Computed values

With PBEsol ΔSCF on r2SCAN+rVV10 geometries, we obtain for a C atom (bonded to 2 H and 2 C; C-C 1.51 to 1.52 Å) of intact adsorbed (benzene)(1,3-cyclohexadiene)ruthenium on dried amorphous SiO2 substrate with exposed, strained silicon sites and 1.4 × 10¹⁴ free OH groups per cm² (adsorption density 0.69 nm⁻²) (remark: not checked against measurements; one small patch, and a learned potential made the glass; the surface is metastable, as it has a lower form) a core-level C 1s binding-energy shift (relative to C bonded to 2 H and 2 C in gaseous Ru(C6H6)(chd)) of 1.52 eV.

With PBEsol ΔSCF on r2SCAN+rVV10 geometries, we obtain for a C atom (bonded to 2 H, O and C) of intact adsorbed EtOH on hydroxylated monoclinic HfO2(001) surface (7.6 bridging OH/nm²) (adsorption density 0.95 nm⁻²) (remark: not checked against measurements) a core-level C 1s binding-energy shift (relative to C bonded to 2 H, O and C in gaseous EtOH) of -0.32 eV.

With PBEsol ΔSCF on r2SCAN+rVV10 geometries, we obtain for a C atom (bonded to 2 H and 2 C) of intact adsorbed Si(nPr)(OMe)3 on hydroxylated monoclinic ZrO2(-111), with 4.5 bridging OH per nm² (coverage 0.75 per nm²) (remark: not checked against measurements; a bond of the surface opens) a core-level C 1s binding-energy shift (relative to C bonded to 2 H and 2 C in gaseous Si(nPr)(OMe)3) of -0.41 eV.

With r2SCAN ΔSCF on r2SCAN+rVV10 geometries, we obtain for a C atom (bonded to 3 H and C; one of 9 alike) of intact adsorbed Ta(NtBu)(NEt2)3 on amorphous Al2O3 with 7.2 OH per nm² (coverage 0.45 per nm²) (remark: not checked against measurements; one small patch, and a learned potential made the glass; the surface is metastable, as it has a lower form; at best metastable, as a reacted form is lower) a core-level C 1s binding-energy shift (relative to C bonded to 3 H and C in gaseous Ta(NtBu)(NEt2)3, a mean over 9 such atoms) of -0.46 eV, an initial-state part of the C 1s shift (relative to C bonded to 3 H and C in gaseous Ta(NtBu)(NEt2)3, a mean over 9 such atoms) of 0.02 eV and a final-state (screening) part of the C 1s shift (relative to C bonded to 3 H and C in gaseous Ta(NtBu)(NEt2)3, a mean over 9 such atoms) of -0.48 eV.

Calculations on a C atom (bonded to 3 H and Al; C-Al 2.01 Å; one of 2 alike) of intact adsorbed AlMe3 on β-Si3N4(10-10) surface with 4.5 NH2 and 4.5 NH groups per nm² (adsorption density 0.76 nm⁻²) with PBEsol ΔSCF on r2SCAN+rVV10 geometries (remark: not checked against measurements) yield a core-level C 1s binding-energy shift (relative to C bonded to 3 H and Al in gaseous AlMe3) of -2.04 eV.